We ran r²SCAN+rVV10 with HSE06 band edges on the cubic Laves phase LuIr2(100)/tetragonal Cu2HgGeS4(001) interface (remark: this method failed a lab check: a barrier's change between two metals on one substrate) and found that its n-type barrier height is 0.562 eV and its p-type barrier height is 0.522 eV.
When CaI2 on MoSeTe is calculated with r²SCAN+rVV10 with HSE06 band edges, the conduction band offset ΔE_c (positive if lower in the bottom layer) is 0.944 eV.
We ran r²SCAN+rVV10 on cubic LuNiSb(110) on top of hexagonal BN(0001) and found that its work of separation is 0.393 J/m^2, its shortest film–substrate distance is 2.96 angstrom and its interface dipole potential step ΔV is 0.925 eV.
We ran r²SCAN+rVV10 with HSE06 band edges on the cubic TiIr3(100)/orthorhombic CaSnO3(010) interface (remark: this method failed a lab check: a barrier's change between two metals on one substrate) and found that its n-type barrier height is 1.18 eV and its p-type barrier height is 3.03 eV.
When phosphorene on Bi2Te3 is calculated with HSE06 with r²SCAN's spin-orbit shift, the calculated bandgap of the top layer is 1.55 eV.
We ran r²SCAN+rVV10 with HSE06 band edges on the rhombohedral YOF(0001)/NaCl-type LiI(111) heterojunction and found that its valence band offset ΔE_v (positive if lower in the substrate) is -2.74 eV and its conduction band offset ΔE_c (positive if lower in the substrate) is -1.04 eV.
We ran r²SCAN+rVV10 with HSE06 band edges on F-43m AlP(100) on C2/m PaOBr3(10-1) and found that its valence band offset ΔE_v (positive if lower in the substrate) is 0.418 eV and its conduction band offset ΔE_c (positive if lower in the substrate) is -0.120 eV.
When CuAu-I-type MnPt(110) on top of monoclinic Bi2Se3O10(100) is calculated with r²SCAN+rVV10, the shortest film–substrate distance is 1.79 angstrom and the interface dipole potential step ΔV is -2.62 eV.
When the KTaO3/SrTiO3 interface, (001) orientation, at the in-plane lattice constant of KTaO3 is calculated with a dielectric-dependent hybrid + SOC, the valence band offset ΔE_v (positive if lower in the second layer) is -0.402 eV, the calculated bandgap of the first layer is 3.77 eV and the calculated bandgap of the second layer is 3.37 eV.
When cubic CaTe(100) on top of tetragonal BaAu2O4(112) is calculated with r²SCAN+rVV10, the work of separation is 2.07 J/m^2, the shortest film–substrate distance is 1.98 angstrom and the interface dipole potential step ΔV is -0.681 eV.
We ran r²SCAN+rVV10 with HSE06 band edges on the rhombohedral MgAl2Se4(0001)/monoclinic Y2Si2O7(110) heterojunction and found that its valence band offset ΔE_v (positive if lower in the substrate) is 2.22 eV and its conduction band offset ΔE_c (positive if lower in the substrate) is -2.44 eV.
When the bixbyite Dy2O3(110)/cubic Y2O3(110) heterojunction is calculated with r²SCAN+rVV10 with HSE06 band edges (remark: 4f levels left out), the valence band offset ΔE_v (positive if lower in the substrate) is 0.131 eV and the conduction band offset ΔE_c (positive if lower in the substrate) is -0.0556 eV.
We ran r²SCAN+rVV10 on Cmc21 Ca3Ti2O7(100) on I-42m Ag2ZnSnS4(001) and found that its work of separation is 0.822 J/m^2, its shortest film–substrate distance is 2.15 angstrom and its interface dipole potential step ΔV is -1.36 eV.
When orthorhombic TiSi(001) on top of cubic KBr(110) is calculated with r²SCAN+rVV10 (remark: this method failed a lab check: work of separation), the work of separation is 0.680 J/m^2.
When double perovskite Ba2YSbO6 (Fm-3m) is calculated with r2SCAN, the G is 86 GPa and the Young's modulus is 216 GPa.
We ran r²SCAN+rVV10 with HSE06 band edges on the cubic SrTiO3(100)/defect chalcopyrite ZnAl2Se4(100) heterojunction and found that its valence band offset ΔE_v (positive if lower in the substrate) is 2.23 eV and its conduction band offset ΔE_c (positive if lower in the substrate) is 2.34 eV.
We ran r²SCAN+rVV10 on face-centered cubic Rh(110) on top of zircon-type HfSiO4(101) (remark: this method failed a lab check: work of separation) and found that its work of separation is 1.87 J/m^2.
We ran r²SCAN+rVV10 on rhombohedral RbErS2(0001) on top of tetragonal PbClF(001) and found that its work of separation is 0.184 J/m^2, its shortest film–substrate distance is 3.46 angstrom and its interface dipole potential step ΔV is -1.95 eV.
When cubic SnF3(111) on top of cuprite Cu2O(111) is calculated with r²SCAN+rVV10, the work of separation is 0.655 J/m^2, the shortest film–substrate distance is 1.94 angstrom and the interface dipole potential step ΔV is -0.309 eV.
We ran r²SCAN+rVV10 on cubic TaN(100) on top of monoclinic CuAl(001), coincidence cell 3 and found that its work of separation is 2.08 J/m^2, its shortest film–substrate distance is 2.09 angstrom and its V_CPD is -1.38 eV.
When Im-3m V(110) on Pnma Cr3C2(001) is calculated with r²SCAN+rVV10, the work of separation is 5.86 J/m^2, the shortest film–substrate distance is 2.11 angstrom and the V_CPD is 0.188 eV.
We ran r²SCAN+rVV10 with HSE06 band edges on monolayer GaTe on a TiC(100) electrode (remark: this method failed a lab check: a barrier's change between two contacts, against spectra) and found that its n-type barrier height is 0.926 eV and its p-type barrier height is 1.20 eV.
We ran r²SCAN+rVV10 with HSE06 band edges on the face-centered cubic Pd(111)/trigonal CaZn2As2(0001) interface (remark: this method failed a lab check: a barrier's change between two metals on one substrate) and found that its n-type barrier height is 0.877 eV and its p-type barrier height is 0.337 eV.
We ran r²SCAN with HSE06 band edges on Cu3W on amorphous ZrO2 (remark: a learned potential made the glass; doubtful) and found that its p-type barrier height is 3.87 eV.
When the tetragonal BaSe3(001)/monoclinic TaON(100) heterojunction is calculated with r²SCAN+rVV10 with HSE06 band edges, the valence band offset ΔE_v (positive if lower in the substrate) is 1.02 eV and the conduction band offset ΔE_c (positive if lower in the substrate) is -0.200 eV.
We ran r²SCAN+rVV10 on tetragonal CoSn2(101) on top of SiC(110) (F-43m) and found that its shortest film–substrate distance is 1.99 angstrom and its interface dipole potential step ΔV is -0.528 eV.
We ran r²SCAN+rVV10 with HSE06 band edges on P-3m1 PtS2(0001) on R-3c Al2O3(0001) and found that its valence band offset ΔE_v (positive if lower in the substrate) is 1.26 eV and its conduction band offset ΔE_c (positive if lower in the substrate) is -5.74 eV.
When R3m RbIO3(11-20) on Fd-3m Ge(110), fit 2 is calculated with r²SCAN+rVV10 with HSE06 band edges, the valence band offset ΔE_v (positive if lower in the substrate) is -3.21 eV and the conduction band offset ΔE_c (positive if lower in the substrate) is -0.293 eV.
When the orthorhombic SrCaGe(100)/tetragonal SrAu2O4(110) heterojunction is calculated with r²SCAN+rVV10 with HSE06 band edges, the valence band offset ΔE_v (positive if lower in the substrate) is 1.99 eV and the conduction band offset ΔE_c (positive if lower in the substrate) is -0.282 eV.
We ran r²SCAN+rVV10 with HSE06 band edges on the cubic Na2S(111)/cubic InP(110) heterojunction and found that its valence band offset ΔE_v (positive if lower in the substrate) is -1.34 eV and its conduction band offset ΔE_c (positive if lower in the substrate) is 0.859 eV.
When tetragonal BaMoO4(001) on top of cubic SrTiO3(100) is calculated with r²SCAN+rVV10, the work of separation is 1.19 J/m^2, the shortest film–substrate distance is 2.16 angstrom and the interface dipole potential step ΔV is -0.515 eV.
When Cmc21 Rb2S3(010) on Ibam Ba2ZnSb2(011) is calculated with r²SCAN+rVV10 with HSE06 band edges, the valence band offset ΔE_v (positive if lower in the substrate) is -2.01 eV and the conduction band offset ΔE_c (positive if lower in the substrate) is -0.235 eV.